Formula; Symmetry; Theory; V/N [Å3/atom]
W₃SeF₁₆; P1; r²SCAN+rVV10; 15.2
KNb₁₃O₃₃; P1; r²SCAN; 14.2